Computed values

Compound, Space group, Theory, Heat of formation [eV atom⁻¹]
Sn6Ru4Ba, I-42m, r2SCAN meta-GGA, -0.25
Cr2PtO8, C2/m, r2SCAN+D4, -1.40
Ti4ON3, Pm-3m, r2SCAN meta-GGA, -2.10
Cu9SbAs2S12, I-42m, HSE06 hybrid DFT, -0.31
TaBSe, R-3m, r2SCAN+rVV10, -0.88
Cr3Nb3N, Fd-3m, r2SCAN meta-GGA, -0.34
Rb2NaAu2, Immm, r2SCAN meta-GGA, -0.25
W7VZn16O32, C2, r2SCAN+U, -1.72
BiHf2N, P63/mmc, r2SCAN meta-GGA, -0.87
Rb2SnSb2Se6, P-3, r2SCAN meta-GGA, -0.72
C15 Ni2Ca, -, r2SCAN meta-GGA, -0.12
mercury thioindate thiospinel, -, r2SCAN+rVV10, -0.65